| Crystal | Space group | Case | Method | Remark | Result |
|---|---|---|---|---|---|
| Hf4SbAs2P | P-6m2 | Sb-site Bi, on 1 of 4 sublattice sites | PET-OMat-S (machine-learned potential) | - | substitution energy E_sub 0.86 eV |
| layered perovskite potassium tetrafluoronickelate | - | (001) surface, 6.5 Å thick film | DFT-HSE06 | not the ground state | net spin moment 0.29 μB per atom |